Calculated properties

When the reaction C3H9OSi* + H* → C3H10OSi at a full inhibitor layer of (dimethylamino)trimethylsilane (bound by SiMe3(NMe2) + H* → SiC3H9* + C2H7N; 3.1 per nm²) on surface-hydroxylated (-111)-oriented monoclinic HfO2 carrying 2.3 terminally bound and 2.3 bridged OH per nm² (1.31 nm² supercell) is calculated with transition-state theory on rev-vdW-DF2//r2SCAN+rVV10 (remark: r2SCAN+rVV10 missed its lab check on layers' densities and losses; a lower path may exist), the forward Arrhenius activation energy at 250 °C is 0.77 eV, the log10[k₊ (s⁻¹)] for the forward reaction at 250 °C is 6.0 and the log10 of the reverse rate constant in s⁻¹ at 250 °C is 10.9.

When the reaction O-H* + TiI4 → O-TiI3* + HI at a full inhibitor layer of (dimethylamino)trimethylsilane (bound by SiMe3(NMe2) + H* → SiC3H9* + C2H7N; 0.7 per nm²) on methylated amorphous SiO2 (a model of SiOCH), with 2.8 Si-CH3 and 1.4 OH per nm² (1.45 nm² cell, gas at 10 Pa) is calculated with transition-state theory on optB88-vdW//r2SCAN+rVV10 (remark: not checked against measurements; one patch of a glass that a learned potential made; the slab may have a lower form; with estimated vibrations), the log10 of the site-normalised net rate (s⁻¹) at 250 °C, parallel reactions not considered is -2.5, the log10 of the site-normalised net rate (s⁻¹) at 400 °C, parallel reactions not considered is -2.0 and the log10 of the site-normalised net rate (s⁻¹) at 550 °C, parallel reactions not considered is -1.7.

When MoO2Cl2 adsorbed on a full inhibitor layer of 1-octanethiol (bound by OctSH → C8H17S* + ½ H2; 5.6 per nm²) on pristine TiN(100) (A = 1.78 nm², P = 10 Pa) is calculated with transition-state theory on optB88-vdW//r2SCAN+rVV10 (remark: not checked against measurements; its electronic state is in doubt; with estimated vibrations), the log10 θeq of the intact molecule at 400 °C, neglecting reactions is -10.1.

We ran transition-state theory on rev-vdW-DF2//r2SCAN+rVV10 on HfCl4 adsorbed on a full inhibitor layer of FC6H4NH2 (bound by FC6H4NH2 → C6H5NF* + ½ H2; 2.7 per nm²), less one molecule per cell, on clean tungsten (110) surface (1.48 nm² supercell) (remark: not checked against measurements; with estimated vibrations) and found that its molecular desorption activation energy from the local Arrhenius slope at 250 °C is 1.57 eV, its lg(k_des/s⁻¹), molecular desorption, T = 150 °C is -0.4, its lg(k_des/s⁻¹), molecular desorption, T = 250 °C is 3.2 and its lg(k_des/s⁻¹), molecular desorption, T = 350 °C is 5.6.

When the reaction NiCp2 → C10H9Ni* + H* (by C-H scission; NiCp2 = bis(cyclopentadienyl)nickel) at a full inhibitor layer of aniline (bound by aniline → C6H6N* + ½ H2; 5.4 per nm²), less one molecule per cell, on clean copper (111) surface (A = 1.48 nm², P = 10 Pa) is calculated with transition-state theory on rev-vdW-DF2//r2SCAN+rVV10 (remark: not checked against measurements; with estimated vibrations), the activation energy of the reaction from the adsorbed state, from the local Arrhenius slope at 250 °C is 2.99 eV, the log10 of the first-order rate constant for reaction of the adsorbed species, in s⁻¹, at 250 °C is -15.6, the log10 of the reverse rate constant in s⁻¹ at 250 °C is 7.8 and the decadic logarithm of the reaction probability per incident molecule at 250 °C is -28.4.

When the reaction [C9H22NO3Si]* + Ru(tmm)(CO)3 → [C9H22NO3Si]Ru(tmm)(CO)2* + CO (Ru(tmm)(CO)3 = tricarbonyl(trimethylenemethane)ruthenium) at a full inhibitor layer of (3-aminopropyl)triethoxysilane (bound by APTES → SiC9H22NO3* + ½ H2; 1.3 per nm²) on clean ruthenium (0001) surface (A = 1.57 nm², P = 10 Pa) is calculated with transition-state theory on rev-vdW-DF2//r2SCAN+rVV10 (remark: not checked against measurements; from a constrained structure, not a true saddle; with estimated vibrations), the log10 of the first-order rate constant for reaction of the adsorbed species, in s⁻¹, at 250 °C is -9.8.